Electrons in Al2AsP [I-42d] was studied in HSE06+SOC, where its Seebeck coefficient at 300 K (doping 1e+18 per cm³) equals -454 μV/K, its Seebeck coefficient at 300 K (doping 1e+19 per cm³) equals -260 μV/K, its Seebeck coefficient at 300 K (doping 1e+20 per cm³) equals -97 μV/K and its Seebeck coefficient at 300 K (doping 1e+21 per cm³) equals -24 μV/K.
Hole-type charge carriers in MgZrN2 [I41/amd, No. 141] was studied in r²SCAN+SOC (remark: The undoped crystal's own electrons and holes change the coefficient by 10 μV/K or more up to 10¹⁸ per cm³ at 900 K, and the second set's often at heavier doping and lower temperature too. Those values hang on the gap, and on giving electrons and holes the same relaxation time. r2SCAN usually makes a gap too narrow. HSE06 gives these bands a gap of 1.57 eV), where its Seebeck coefficient at 300 K (doping 1e+18 per cm³) equals 512 μV/K, its Seebeck coefficient at 300 K (doping 1e+19 per cm³) equals 320 μV/K, its Seebeck coefficient at 300 K (doping 1e+20 per cm³) equals 159 μV/K and its Seebeck coefficient at 300 K (doping 1e+21 per cm³) equals 52 μV/K.
Within r²SCAN+SOC, hole-type charge carriers in low-cristobalite AlPO4 is found to have a Seebeck coefficient at 300 K (doping 1e+18 per cm³) of 639 μV/K, a Seebeck coefficient at 300 K (doping 1e+19 per cm³) of 442 μV/K, a Seebeck coefficient at 300 K (doping 1e+20 per cm³) of 255 μV/K and a Seebeck coefficient at 300 K (doping 1e+21 per cm³) of 136 μV/K.
Within HSE06+SOC, holes in BaAgAuSe2 [Cmme] is found to have a Seebeck coefficient at 300 K (doping 1e+18 per cm³) of 381 μV/K, a Seebeck coefficient at 300 K (doping 1e+19 per cm³) of 192 μV/K and a Seebeck coefficient at 300 K (doping 1e+20 per cm³) of 58 μV/K.
Hole-type charge carriers in SrNb2O4 [Pbcm, No. 57] was studied in HSE06+SOC, where its Seebeck coefficient at 300 K (doping 1e+18 per cm³) equals 436 μV/K, its Seebeck coefficient at 300 K (doping 1e+19 per cm³) equals 243 μV/K, its Seebeck coefficient at 300 K (doping 1e+20 per cm³) equals 88 μV/K and its Seebeck coefficient at 300 K (doping 1e+21 per cm³) equals 23 μV/K.
Within r²SCAN+SOC, hole-type charge carriers in Pb3Mg3(TeO6)(PO4)2 [P321, No. 150] is found to have a Seebeck coefficient at 300 K (doping 1e+18 per cm³) of 639 μV/K, a Seebeck coefficient at 300 K (doping 1e+19 per cm³) of 441 μV/K, a Seebeck coefficient at 300 K (doping 1e+20 per cm³) of 251 μV/K and a Seebeck coefficient at 300 K (doping 1e+21 per cm³) of 93 μV/K.
Conduction-band electrons in HgCdTeSe [R3m, No. 160] was studied in r²SCAN+SOC (remark: The undoped crystal's own electrons and holes change the coefficient by 10 μV/K or more up to 10¹⁸ per cm³ at 300 K, up to 10¹⁹ at 600 K and up to 10¹⁹ at 900 K, and the second set's often at heavier doping and lower temperature too. Those values hang on the overlap, and on giving electrons and holes the same relaxation time. r2SCAN can close a real gap. HSE06 gives these bands a gap of 0.10 eV), where its Seebeck coefficient at 300 K (doping 1e+18 per cm³) equals -59 μV/K and its Seebeck coefficient at 300 K (doping 1e+19 per cm³) equals -55 μV/K.
Holes in PbFCl-type CaHCl [P4/nmm] was studied in HSE06+SOC, where its Seebeck coefficient at 300 K (doping 1e+18 per cm³) equals 722 μV/K, its Seebeck coefficient at 300 K (doping 1e+19 per cm³) equals 523 μV/K, its Seebeck coefficient at 300 K (doping 1e+20 per cm³) equals 324 μV/K and its Seebeck coefficient at 300 K (doping 1e+21 per cm³) equals 122 μV/K.
Within HSE06+SOC, conduction-band electrons in CuScS2 [P3m1, No. 156] is found to have a Seebeck coefficient at 300 K (doping 1e+18 per cm³) of -590 μV/K, a Seebeck coefficient at 300 K (doping 1e+19 per cm³) of -393 μV/K, a Seebeck coefficient at 300 K (doping 1e+20 per cm³) of -204 μV/K and a Seebeck coefficient at 300 K (doping 1e+21 per cm³) of -69 μV/K.
Within r²SCAN+SOC, conduction-band electrons in CsCu2ICl2 [P21/m, No. 11] is found to have a Seebeck coefficient at 300 K (doping 1e+18 per cm³) of -384 μV/K, a Seebeck coefficient at 300 K (doping 1e+19 per cm³) of -195 μV/K and a Seebeck coefficient at 300 K (doping 1e+20 per cm³) of -60 μV/K.
Within HSE06+SOC, electrons in Bi2OSe2 [P4/nmm] is found to have a Seebeck coefficient at 300 K (doping 1e+18 per cm³) of -445 μV/K, a Seebeck coefficient at 300 K (doping 1e+19 per cm³) of -246 μV/K, a Seebeck coefficient at 300 K (doping 1e+20 per cm³) of -68 μV/K and a Seebeck coefficient at 300 K (doping 1e+21 per cm³) of -23 μV/K.
Within r²SCAN+SOC, hole-type charge carriers in AgVOF4 [P21/c, No. 14] (remark: The holes are so heavy that they may hop rather than move in bands, which the calculation assumes) is found to have a Seebeck coefficient at 300 K (doping 1e+18 per cm³) of 744 μV/K, a Seebeck coefficient at 300 K (doping 1e+19 per cm³) of 546 μV/K, a Seebeck coefficient at 300 K (doping 1e+20 per cm³) of 347 μV/K and a Seebeck coefficient at 300 K (doping 1e+21 per cm³) of 147 μV/K.